First-principles data

Compound; Symmetry; Theory; Energy of formation [eV per atom]
Ru4Nb10O7; P4/mmm; r2SCAN; -1.52